Computed values

CoSi [P213], free-standing 0.62 nm thick (110) film, 12 atomic layers, both faces Si-terminated and cut 0.58 Å above the next Co/Si layer, with 3.7 N atoms/nm² adsorbed in an ordered layer on the top face, 300 K, current along [001] / r2SCAN (remark: not checked against measurements; magnetic here, unlike the bulk, perhaps spuriously; functionals differ widely on its moments; the adsorbed layer is unstable against desorbing as molecules) / ballistic conductance per width (Fermi level shifted by -0.2 eV): 1.55 G₀/nm / ballistic conductance per width (Fermi level shifted by -0.1 eV): 1.64 G₀/nm / ballistic conductance per width (Fermi level shifted by +0.1 eV): 1.22 G₀/nm / ballistic conductance per width (Fermi level shifted by +0.2 eV): 1.76 G₀/nm